Calculated properties

HfZrAl (C2/m, no. 12), m/n superlattice, m = 2, n = 2 | PBEsol | DOS within ~0.4 eV of E_F: 0.850 states/eV per atom
3R-TaSe2 (R3m) | SCAN+rVV10 | DOS within ~0.4 eV of E_F: 0.627 states/eV per atom
ZnCdS2 (P4/mmm), 3 + 3 superlattice | PBEsol | DOS within ~0.4 eV of E_F: 0.276 states/eV per atom
La2Au8InAg (P-4m2, no. 115), m/n superlattice, m = 2, n = 2 | WC | DOS within ~0.4 eV of E_F: 0.426 states/eV per atom
WPt2Co (Cmcm, no. 63) | PBEsol | DOS within ~0.4 eV of E_F: 0.893 states/eV per atom | spin polarization near E_F: -15.07 % | largest local spin magnetic moment μ_spin: 0.418 μ_B
Fe6AlCd (P-4m2, no. 115), m/n superlattice, m = 2, n = 2 | PBEsol | DOS within ~0.4 eV of E_F: 0.857 states/eV per atom | spin polarization near E_F: -24.69 % | largest local spin magnetic moment μ_spin: 2.371 μ_B | MCA energy (positive for easy-axis anisotropy): -0.030 meV/atom | magnetocrystalline anisotropy energy density (positive for an easy axis): -0.391 MJ/m³ | orbital contribution to the magnetic moment of the most magnetic element: 0.056 μ_B
Ti2ZnCdMg4 (P4/mmm), 1 + 1 superlattice | TASK (remark: not the ground state; doubtful: the cells may be in different spin or electronic states, so their differences needn't come from the stated change) | DOS within ~0.4 eV of E_F: 0.409 states/eV per atom
Ni4Si (Cmmm, no. 65) | WC | DOS within ~0.4 eV of E_F: 1.105 states/eV per atom